First-principles data

Q: What does a photodiode's simulation (drift-diffusion, with HSE06's gap and carriers and r²SCAN+rVV10's spectrum) give for In3As2P [P3m1] (wavelength: 850, thickness: 1500, diameter: 30, bias: 3, gap: HSE06, bands: hse06)?
A: The photodiode bandwidth is 37.39 GHz, the quantum efficiency at 850 nm is 100 %, the bandwidth-efficiency product is 37.32 GHz and the saturation current density is 4591.1 A/cm².